First-principles data

Al2 In2 Sc1 Zr3 [#107]
functional: GGA-PBEsol
bulk modulus: 99 GPa

Au2InZn3 [P-4m2]
functional: GGA-PBEsol
bulk modulus: 92 GPa

Y2LiSb4 [P-4m2]
functional: PET-OMAD-S (machine-learned potential)
bulk modulus: 57 GPa

Ga1 O3 Y1 [#155]
functional: PET-MAD-S 1.6 (machine-learned potential)
bulk modulus: 173 GPa

Ba3 F1 Ga1 O4 [#140]
functional: SevenNet-l3i5 (machine-learned potential)
bulk modulus: 74 GPa

N8 Si3 Zr3 [#166]
functional: PBE0
bulk modulus: 246 GPa

MgBeAsH [P3m1]
functional: GGA-PBEsol
bulk modulus: 70 GPa

Al4 As1 P1 Sb2 [#25]
functional: GGA-PBEsol
bulk modulus: 65 GPa

ZnCdN12 [P1]
functional: PET-MAD-S 1.6 (machine-learned potential)
bulk modulus: 17 GPa

Pd2Cu3In [P-62m]
functional: GGA-PBEsol
bulk modulus: 137 GPa

Cs1 Na2 S4 Ta1 [#121]
functional: Hartree-Fock
bulk modulus: 18 GPa

Sn5PbSi4Ge2 [P1]
functional: MACE-MPA-0 (machine-learned potential)
bulk modulus: 52 GPa

C1 N5 V2 W4 [#156]
functional: GGA-PBEsol
bulk modulus: 376 GPa

Ca2 I2 Te1 [#166]
functional: optB88-vdW
bulk modulus: 19 GPa

Ba1 In2 Se4 [#97]
functional: MACE-MPA-0 (machine-learned potential)
bulk modulus: 22 GPa

Ag2 Au2 Sb1 Sn1 [#99]
functional: MACE-MPA-0 (machine-learned potential)
bulk modulus: 73 GPa

Se1 Te5 Zn6 [#156]
functional: PET-OMat-S (machine-learned potential)
bulk modulus: 44 GPa

C1 Cu1 N1 Se1 [#160]
functional: r²SCAN
bulk modulus: 45 GPa

cadmium carbodiimide [#166]
functional: PET-OMAD-S (machine-learned potential)
bulk modulus: 92 GPa

Pt1 V5 [#65]
functional: r²SCAN
bulk modulus: 219 GPa

Cd1 Ga1 Ir1 Rh1 [#216]
functional: HSE
bulk modulus: 200 GPa

Ba1 In2 N2 Sr1 [#74]
functional: GGA-PBEsol
bulk modulus: 58 GPa

Sc2 Se2 Te1 [#71]
functional: GGA-PBEsol
bulk modulus: 45 GPa

F6 Ni2 Sr1 [#162]
functional: GGA-PBEsol
bulk modulus: 78 GPa

Ag1 Au5 Zn2 [#139]
functional: PET-MAD-S 1.6 (machine-learned potential)
bulk modulus: 108 GPa

Br2 Cs2 F4 Te1 [#139]
functional: HSE
bulk modulus: 11 GPa

Ca1 Sb1 Zr1 [#129]
functional: GGA-PBEsol
bulk modulus: 65 GPa

Mg1 Mn3 S1 Se1 Te2 [#6]
functional: GGA-PBEsol
remark: not the ground state
bulk modulus: 39 GPa

Br2 Cl4 Cs1 In1 Zn1 [#5]
functional: GGA-PBEsol
bulk modulus: 17 GPa

PtCu2Al [F-43m]
functional: HSE12s
bulk modulus: 162 GPa

PtNi2Cu3 [P-6m2]
functional: HSE
bulk modulus: 176 GPa

Ag2 Ba1 P2 Sr1 [#164]
functional: r²SCAN
bulk modulus: 59 GPa